First-principles data

| Compound | Space group | Case | Functional | Remark | Result |
|---|---|---|---|---|---|
| Hf<sub>2</sub>AlGe<sub>4</sub> (hafnium aluminum germanide) | P-4m2 | molybdenum on the hafnium site, 1-in-8 replacement | DFT (r2SCAN) | - | lattice constant a 3.724 Å; lattice constant c 9.241 Å; mean distance from the doped site to its 10 nearest neighbours 2.794 Å; change in volume per atom -1.717 % |
| stannite Cu2HgSnSe4 | I-42m | Ti substituting for Cu, 1 in 8 | DFT (r2SCAN) | - | lattice constant a 5.893 Å; lattice constant c 11.70 Å; mean distance from the doped site to its 4 nearest neighbours 2.445 Å; change in volume per atom 2.862 % |
| ZnNaSO<sub>4</sub>F | C2/c | selenium on the oxygen site (site 2 of 2), 1-in-16 replacement | hybrid DFT (HSE06) | - | lattice constant a 7.621 Å; lattice constant b 8.679 Å; lattice constant c 7.015 Å; mean distance from the doped site to its nearest neighbour 2.160 Å; change in volume per atom 13.65 % |
| Ni<sub>5</sub>Si (nickel silicide) | - | (010) slab, thickness t ≈ 11 Å | DFT-PBEsol | - | lattice constant a 3.487 Å; lattice constant b 4.884 Å; mean distance to the nearest neighbour 2.383 Å; height between the outermost atoms 9.579 Å |
| A15 wolfram | - | indium at a substitutional site (12-fold site), 1-in-32 replacement | DFT (r2SCAN) | - | lattice constant a 5.062 Å; mean distance from the doped site to its 12 nearest neighbours 2.869 Å; change in volume per atom 0.481 % |
| Ca2Au3InGa4 | P-4m2 | Cd substituting for Ga (site 1 of 3), 12.5% Cd | DFT (r2SCAN) | - | lattice constant a 4.286 Å; lattice constant c 11.48 Å; mean distance from the doped site to its 4 nearest neighbours 2.761 Å; change in volume per atom 1.820 % |
| Ta<sub>5</sub>NbN<sub>3</sub> (tantalum niobium nitride) | R3 | - | DFT (r2SCAN) | - | lattice constant a 5.334 Å; lattice constant c 14.68 Å |
| intermetallic Ag<sub>9</sub>ZnAl<sub>2</sub> | P4/mmm | platinum on the silver site (site 3 of 4), 1-in-18 replacement | DFT (r2SCAN) | doubtful: the k-mesh, or the interpolation on it, may be too coarse | lattice constant a 3.977 Å; lattice constant c 12.48 Å |